First-principles data

BiSbSeTe2 in No. 8, Br-for-Te substitution (site 1 of 4), 1 out of 12 / r2SCAN+rVV10 (remark: doubtful: it includes the strain energy of another functional's geometry) / substitution energy: -0.3 eV
delta′-Ti2N in No. 141, C-for-N substitution, 1 out of 10 / GGA-PBE / substitution energy: 1.9 eV
NbSn2S6 in No. 164, P-for-S substitution (site 3 of 3), 1 out of 24 / PET-OMat-S (machine-learned potential) (remark: doubtful: it includes the strain energy of another functional's geometry) / substitution energy: 1.2 eV
VTaC2 in No. 166, Nb-for-Ta substitution, 1 out of 7 / r²SCAN (remark: doubtful: it includes the strain energy of another functional's geometry) / substitution energy: 0.3 eV
Ga3AlN3P in P3m1, Cd substituting for Ga (site 3 of 3), 1 in 12 / GGA-PBEsol / substitution energy: 1.1 eV
Ga3AlAs4 in No. 38, Ge-for-Al substitution, 1 out of 4 / r²SCAN (remark: doubtful: it includes the strain energy of another functional's geometry) / substitution energy: 2.0 eV
rocksalt SrSe in No. 225, S-for-Se substitution, 1 out of 16 / PET-OMat-S+D3(BJ) (machine-learned potential) / substitution energy: -0.3 eV
TaWS2Se2 in No. 187, Bi-for-Se substitution, 1 out of 8 / PET-OMAD-S (machine-learned potential) (remark: doubtful: it includes the strain energy of another functional's geometry) / substitution energy: 1.9 eV